Simulation summary

Calculations on the (010) surface of InGa2As3 (space group Cc) (sites: 1) with the study of adsorption in the RPA (on RPBE's orbitals and r2SCAN's structures) yield an adsorption energy of H in the RPA of 0.68 eV.
With r2SCAN, we obtain for Mg6Ga7O16 (magnesium gallium oxide) (space group I-43d, #220) a volume of 13.8 Å³ per atom.
Calculations on ordered Ge0.75Si0.25Te (space group Pmn21, #31) with r2SCAN+rVV10 yield a calculated band gap of 0.22 eV.
Calculations on Co substituting for Fe in orthorhombic iron ditelluride with a hydrogen-like model (on r2SCAN's band mass) (remark: a hydrogen-like estimate) yield a defect's donor level, below the conduction-band bottom of 0.01 eV and a defect's deepest level, from the nearer band edge of 0.01 eV.
Calculations on CuZn2InSe4 (copper zinc indium selenide) (space group I-42m, #121) with HSE06 yield a calculated least direct gap of 1.44 eV and a calculated band gap with spin-orbit coupling of 1.34 eV.
Calculations on Rh18Zn10SiB8 (space group P4/mbm, #127) with r2SCAN yield a volume of 12.0 Å³ per atom.
With r2SCAN, from the elastic constants, we obtain for Ba2SrWO6 (space group C2/m) a longitudinal sound speed of a polycrystal of 4.94 km/s, a shear sound speed of a polycrystal of 2.37 km/s and a Debye temperature from the elastic constants of 310 K.
Calculations on Sc3Ge (scandium germanide) (space group P42/n, #86) with r2SCAN yield a volume of 21.9 Å³ per atom.
With r2SCAN, we obtain for the (010) surface plane of RuIr3O8 (ruthenium iridium oxide) (space group Immm, #71) a surface energy of 1.69 J/m².
With PBEsol, we obtain for the (100) surface plane of ordered Ta2.5Nb0.5C2 (space group C2/m, #12) a surface energy of 2.66 J/m².
With r2SCAN, we obtain for the (21-2) surface of SrPt2As2 (space group P21/c) a surface energy of 0.74 J/m².
With r2SCAN, we obtain for Bi7GeRu16O48 (space group P-31m, #162) a net moment of 0.00 μB per atom.
With HSE06, we obtain for Sr2ZnTeO6 (space group P21/c, #14) an energy of formation of -2.05 eV per atom.
With r2SCAN, we obtain for USbSe4 (space group C2/m, #12) a barrier to sliding of 0.62 meV/Å² and a barrier to sliding, at the harder gap if there are two of 0.62 meV/Å².
Calculations on Ag2HgSI2 (space group Cmc21, #36) with an optimally tuned hybrid (PBE-based, with a spin-orbit correction) yield a calculated excess of the least direct gap over the band gap, by the optimally tuned hybrid of 0.02 eV.
With r2SCANh, we obtain for wurtz-stannite Ag2CdGeS4 a net moment of 0.00 μB per atom.
With r2SCAN+rVV10, we obtain for ordered GeTe0.75S0.25 (space group R3m, #160) an energy of formation of -0.06 eV per atom.
Calculations on MnIn36Te18Se17 (space group P3m1) with r2SCAN+rVV10 yield a net moment of 0.00 μB per atom.
Calculations on the (10-1) surface of Hf15TaC8N8 (space group P1) with r2SCAN yield a surface energy of 2.67 J/m².
Calculations on Hf2ON2 (space group P1, #1) with r2SCAN+rVV10 yield a shear modulus of 109 GPa and a Young's modulus of 282 GPa.
With r2SCAN+rVV10, we obtain for ordered Ba2Ge0.5Si0.5Se4 (space group Pmc21, #26) a density of 5.08 g/cm³, an energy above competing phases of 28 meV/atom and a cohesive energy of 4.45 eV/atom.
With r2SCAN, we obtain for the (20-1) surface of Sr3AgSn3 (space group C2/m) a surface energy of 0.49 J/m².
With HSE06, we obtain for Sr2Hf7O16 (space group R-3) a calculated least direct gap of 6.35 eV.
With r2SCAN, we obtain for SrPd5 (space group P6/mmm) a shear modulus of 50 GPa and a Young's modulus of 131 GPa.